{"compound": "tetragonal Ag₄Pd₅Mg(110) surface", "space_group": "P4/mmm", "system": "6.7 Å slab", "method": "r²SCAN+SOC", "remark": "doubtful: the cells may differ in a second way, such as a distortion that only some of them made, so their differences needn't come from the stated change", "work function Φ [eV]": 4.70}
{"compound": "trigonal Al₂LaC₂(101̄1) surface", "space_group": "P3̄m1", "system": "5.5 Å slab", "method": "PBEsol", "work function Φ [eV]": 2.26}